crystal	system	theory	result
gaseous Au(NH3)⁺	singlet, cation of: amminegold	ωB97X-D3(BJ)	Hirshfeld charge on Au 0.57 e; ammine ligand charge (Hirshfeld) 0.42 e
gaseous Au(PMe3)	name: (trimethylphosphine)gold	ωB97X-D3(BJ)	Hirshfeld charge on Au -0.26 e; Hirshfeld charge on the trimethylphosphine ligand 0.26 e; Au Hirshfeld spin population 0.82; Hirshfeld spin on the P(CH3)3 fragment 0.18